Simulation summary

ωB97M-V//ωB97X-D3(BJ) gives gaseous PH2(hmds) (name: (bis(trimethylsilyl)amino)phosphine) (remark: the ion is at best metastable) a P 3p contribution to the orbital occupied by the extra electron in the fragmented anion of 64 %, a N 2p contribution to the orbital occupied by the extra electron in the fragmented anion of 24 % and an rms radius of the added electron's orbital after fragmentation of the anion of 2.1 angstrom.